r²SCAN run on brenkite (Ca2(CO3)F2) finished: computed smallest direct band-gap energy Eg,dir = 6.03 eV
r2SCAN+U run on Cr2ReO6 (P4_2/mnm, #136) finished: computed smallest direct band-gap energy Eg,dir = 0.78 eV, computed electronic band gap Eg with SOC included = 0.33 eV